Computed values

orthorhombic CrTi2 [Cmcm], -1% biaxial strain parallel to (001) by r2SCAN meta-GGA → longest distance from Cr to its first shell of neighbours 2.443 Å, strain normal to the (001) plane 0.971 %